Calculated properties

When an O atom (bonded to 2 In and 2 Ga; 3.50 Å from the defect) at an O vacancy (charge +2; the missing O was bonded to 2 In and 2 Ga; nearest metals In at 1.8 Å, Ga at 2.1 Å, In at 2.2 Å, Ga at 2.6 Å and Ga at 3.4 Å) in amorphous In-Ga oxide (In:Ga = 2:1) is calculated with HSE06 on r2SCAN geometries (remark: such values missed their lab check; a learned potential made the glass; includes a lasting rearrangement of the glass), the quadrupole coupling C_Q of ¹⁷O is -3.16 MHz.
We ran rev-vdW-DF2 on r2SCAN+rVV10 geometries on the reaction Y-O + NH3 → Y-NH2 + H-O of one molecule with one Y-O bond in amorphous phase of Y2Si2O7 (lowest among the bonds of this kind examined) (remark: barely checked against measurements; a learned potential made the glass; probably about 0.2 eV too low, to judge by coupled cluster on molecules; the search is unsure in glasses with a metal; the attacked bond doesn't fully break) and found that its transition-state energy (relative to the free gas and the empty glass) is 0.15 eV.
When an N atom (bonded to 3 Si at 1.72 to 1.75 Å; 0.0 Å from the defect's centre; 0.2 Å into the Si0.75Ge0.25 from the interface) at an N dangling bond (backed by two Si) (charge 0; spin moment 1 μB; 0.2 Å into the Si0.75Ge0.25 from the interface) in a stack of nitrided SiO2 on Si0.75Ge0.25(110) strained to Si is calculated with PBEsol ΔSCF on HSE06 geometries (remark: atoms' shifts narrowly missed their lab check; one small model of the interface; the mean of any spin-split line; the defect has rebonded away from its first site), the core-level N 1s binding energy (from the valence band maximum of Si0.75Ge0.25, calibrated to one measured line) is 397.61 eV.
When a Si atom (bonded to 2 H and 2 N, and to O of the surface) of intact adsorbed SiH2(NMe2)2 on clean α-Al2O3(0001) slab (surface concentration Γ = 0.73 nm⁻²) is calculated with r2SCAN ΔSCF on r2SCAN+rVV10 geometries (remark: not checked against measurements; partly dissociated, with a bond stretched by over 18%; a bond of the surface opens), the core-level Si 2p3/2 binding-energy shift (relative to Si bonded to 2 H and 2 N in gaseous SiH2(NMe2)2) is 0.23 eV, the initial-state part of the Si 2p3/2 shift (relative to Si bonded to 2 H and 2 N in gaseous SiH2(NMe2)2) is 1.29 eV and the final-state (screening) part of the Si 2p3/2 shift (relative to Si bonded to 2 H and 2 N in gaseous SiH2(NMe2)2) is -1.06 eV.
We ran hybrid DFT (HSE06) on a V_O + H + F complex near the a-SiO2/a-InGaZnO4 interface (1.6 Å deep in a-SiO2, measured from interface 1) (remark: one site in one model; one charge is only metastable; includes a wider rearrangement of the stack; this method missed its lab check) and found that its transition level above valence band of amorphous InGaZnO4 (+2/0) is 3.61 eV.
When a neutral Sn atom on C's site in H-covered (110) surface of diamond (1.07 nm² surface cell) is calculated with r2SCAN+rVV10 (remark: this method missed its lab check; includes a rearrangement of the surface), the segregation energy from the fifth atomic layer to the top atomic layer (negative if favourable) is -7.67 eV, the segregation energy from the fifth atomic layer to the second atomic layer (negative if favourable) is -2.98 eV, the segregation energy from the fifth atomic layer to the third atomic layer (negative if favourable) is -0.68 eV and the segregation energy from the fifth atomic layer to the fourth atomic layer (negative if favourable) is -0.14 eV.
When an O atom (bonded to 1 In and 2 Ga; 2.68 Å from the defect) at interstitial H (charge -1; as H on metal; nearest metals Ga at 1.5 Å, Ga at 2.6 Å, Ga at 2.9 Å, In at 2.9 Å and Ga at 3.0 Å) in amorphous indium gallium oxide with an atomic In:Ga ratio of 1:1 is calculated with DFT (r2SCAN) (remark: not checked against measurements; a learned potential made the glass; usually not the lowest form at this charge; includes a lasting rearrangement of the glass; without the cell's charged background, about 0.2 eV higher per unit of positive charge; with the core hole its sign may differ), the initial-state O 1s binding-energy shift (relative to its element's mean in the defect-free film) is -0.35 eV and the initial-state O 1s binding-energy shift (relative to the same atom without the defect) is -0.07 eV.
We ran r2SCAN+rVV10 on the reaction Y-O-H* + GaMe3 → Y-O-GaMe2* + CH4 (next cycle's ligand exchange; following O-H* + YCp3 → O-Y(C5H5)2* + CpH and then O-Y(C5H5)2* + H2O → O-Y(C5H5)(OH)* + CpH and then O-Y(C5H5)(OH)* + H2O → O-Y(OH)2* + CpH; the grafted Y is bonded to three O and one OH of the surface) on low-cristobalite SiO2(101) carrying 4.9 single (Q³) SiOH groups per 100 Å² (1.63 nm² supercell) (remark: this method missed its lab check on barriers; a surface group had already gained or lost an atom, unlike in the equation; the starting fragment isn't quite the equation's) and found that its activation barrier (from the adsorbed state) is 1.38 eV, its transition-state energy (relative to the separated reactants) is -0.09 eV and its reverse barrier (from the adsorbed products) is 1.48 eV.
When the reaction RuCp2* → Ru(Cp)* + (Cp)* on Ru(0001) is calculated with harmonic transition-state theory on r2SCAN+rVV10//rev-vdW-DF2 (remark: the same calculation in rev-vdW-DF2 missed its lab check on barriers; the saddle is mainly another motion than the bond's breaking), the log10 of the reaction probability per collision from the gas (300 °C) is -1.1.
When the reaction HCOOH* → CHOH* + O* on Rh(111) precovered with 3.0 PF3 per nm² (1.01 nm² cell) is calculated with r2SCAN+rVV10//rev-vdW-DF2 (remark: the same calculation in rev-vdW-DF2 missed its lab check on clean surfaces' barriers; the barrier may be too high, as the path starts above the reactants' lowest state; any barrier to entering the layer is left out; the slab's lower magnetic state isn't used), the energy of the transition state relative to the gas-phase reactant is 0.02 eV.
When C on B's site next to a vacancy of N in h-BN (space group P63/mmc) (at the measured lattice, charge 0, Cs symmetry, atom: the defect's C, with 2 N as neighbours) is calculated with DFT (r2SCAN), the on-site force constant (stiffest axis, with all other atoms held) is 41.4 eV/Å², the on-site force constant (middle axis, with all other atoms held) is 33.2 eV/Å² and the on-site force constant (softest axis, with all other atoms held) is 11.1 eV/Å².
We ran HSE06 on r2SCAN geometries on a Ga atom (bonded to 4 O at 1.81 to 1.87 Å) in amorphous gallium zinc oxide with an atomic Ga:Zn ratio of 1:1 (undefected host, quenched structure no. 4) (remark: such values missed their lab check; a learned potential made the glass) and found that its quadrupole coupling C_Q of ⁷¹Ga is 7.5 MHz.
When outward migration of boron at W(100) (B_sub → B_ads at 1.2 atoms nm⁻², minimum-energy sites, subsurface site taken within the first 2.15 Å) is calculated with rev-vdW-DF2 (remark: not checked against measurements; a host atom moved far off its site; the saddle leads to a state with a displaced host atom), the overall barrier (without zero-point energy) is 0.72 eV, the zero-point correction to the barrier is -0.04 eV and the rate prefactor (300 °C) is 1.1e+13 s⁻¹.
We ran r2SCAN+rVV10 on the reaction Hf(NH2)* + 3 F* → Hf vacancy + HfF3(NH2)(g) at a top Hf atom (originally bonded to 6 F; already out on the surface, 6.3 Å from its lattice site) on fluorinated monoclinic HfO2(-111), with 18.3 F per nm² (in a rebuilt form of the surface, 1.31 nm² cell) (remark: not checked against measurements; the surface has many rebuilt forms, and lower ones may exist; the surface is metastable, as it has a lower form) and found that its desorption energy of the etch product is 2.88 eV.
When Ge-O bond breaking by H2O2(aq), without O-O scission, in GeO modeled as a Ge(OH)-OGeOH cluster (associative attack at 1 molar etchant, with 3 more water molecules included explicitly) is calculated with PBE0-D3(BJ)/SMD//B3LYP-D4 (remark: this method missed its lab check), the Gibbs energy of the reactant complex relative to the separated reactants (25 °C) is 24.7 kJ/mol, the Gibbs energy of the first intermediate relative to the separated reactants (adduct, 25 °C) is -8.1 kJ/mol, the Gibbs energy of the second transition state relative to the separated reactants (3 H transfers, 25 °C) is 17.8 kJ/mol, the Gibbs energy of the second intermediate relative to the separated reactants (adduct, 25 °C) is 5.6 kJ/mol and the Gibbs energy of the product complex relative to the separated reactants (25 °C) is -1.7 kJ/mol.
When an O atom (bonded to 2 Ga and 2 Zn; 3.00 Å from the defect) at interstitial H (charge -1; as H on metal; nearest metals Zn at 1.7 Å, Zn at 1.9 Å, Zn at 2.0 Å, Zn at 3.1 Å and Zn at 3.4 Å) in amorphous In-Ga-Zn-O (In:Ga:Zn = 1:3:6) is calculated with LAK on r2SCAN geometries (remark: such values missed their lab check; a learned potential made the glass; usually not the lowest form at this charge; includes a lasting rearrangement of the glass), the quadrupole coupling C_Q of ¹⁷O is -2.05 MHz.